Computed values

HfZr₂Ru₄Ge₄ [#71] by r2SCAN+rVV10 -> E_form -0.63 eV atom⁻¹